Calculated properties

| Crystal | Symmetry | System | Method | Remark | Conduction-band effective mass [mₑ] |
|---|---|---|---|---|---|
| Pb5 Se6 Zn1 | C2/m | +3% uniaxial strain parallel to [001] | vdW-DF2 | - | 0.19 |
| Ba5 O1 Sb2 Se1 | P4/mmm | - | r²SCAN | - | 0.27 |
| La2 Li1 Nb1 O6 | P21/c | - | r2SCAN+D3(BJ) | - | 2.06 |
| digallium pentatelluride | I4/m | - | HSE06 | - | 0.20 |
| tetragonal scheelite BiVO4 | I41/a | +1.6% biaxial strain in the (001) plane, other dimensions held | WC | - | 1.09 |
| Cs1 Ir1 O4 Rb2 | I-4m2 | - | SCAN+rVV10 | - | 1.33 |
| Cu2 S2 Se1 Si1 | Cc | - | r²SCAN | - | 0.22 |
| Bi4 Cs1 K2 Rb1 Sr4 | I4mm | (001) biaxial strain, ε∥ = +1.6%, ε⊥ = 0 | r²SCAN | - | 0.19 |
| Ag2 Cl6 K1 P1 | R3 | - | HSE06 | - | 1.00 |
| Ag1 Al1 Si1 Te4 | I-4 | +2.4% uniaxial strain parallel to [001] | HSE06 | - | 0.49 |
| Rb4Te3Se | Pm | +3% biaxial strain in the (001) plane | rMS-RPBEl | - | 0.89 |
| LiSeAsS | Cm | -1% biaxial strain in the (100) plane | PBEsol | - | 0.10 |
| Fr8ZrSnTe8 | Amm2 | - | PBEsol | - | 0.59 |
| caesium manganese bromide | P63/mmc | -1% (0001) biaxial strain | HISS | not the ground state | 0.98 |
| C10H10Cl6IN2P | C2/m | - | LDA | - | 1.11 |
| C8H9NSe | P-1 | - | rVV10 | - | 1.51 |